Computed values

Crystal	Symmetry	System	observed	Method	Remark	Result
Ni7CuN2	P4/mmm	on the lattice of Mn7CuN2	-	HSE06	-	maximum atom-resolved spin moment 1.039 μB
CoIr5Si3	I-4m2	-	-	rev-vdW-DF2	doubtful	maximum atom-resolved spin moment 0.000 μB
KNaMnCl6	C2	spins up-up-down	-	r2SCAN	-	maximum atom-resolved spin moment 2.899 μB; energy relative to the ferromagnetically initialized state -0.001 meV per Mn atom
NiTe2O6F2	P-3	on the lattice of PtTe2O6F2	-	N12	-	maximum atom-resolved spin moment 1.467 μB
Rb₂TlTb₃S₆	C2/m, No. 12	-	-	r2SCAN	-	maximum atom-resolved spin moment 5.809 μB
manganese monoselenide (MnSe)	P6₃/mmc, No. 194	↑↑↓↓	-	HISS	-	maximum atom-resolved spin moment 4.390 μB
HfZrVTe₆	R3, No. 146	-	-	HSE06+D3(BJ)	-	maximum atom-resolved spin moment 1.876 μB
MnBeSeTe	P3m1	on the lattice of ZnBeSeTe	-	r2SCAN	-	maximum atom-resolved spin moment 4.386 μB
strontium nickel niobate (Sr₃NiNb₂O₉)	P3̄m1, No. 164	-	-	HSE06	-	maximum atom-resolved spin moment 1.724 μB
AgCoF4	Cmmm	-	-	MGGAC	-	maximum atom-resolved spin moment 3.186 μB
NpNi₂Ge₂	P4/mmm, No. 123	uniaxial strain ε = +1.5% along [001]	-	HSE12	-	maximum atom-resolved spin moment 3.157 μB
α-diiron trioxide	R3̄c, No. 167	-	ordered moment = 4.9 μB (α, for Fe)	HSE06	-	maximum atom-resolved spin moment 4.264 μB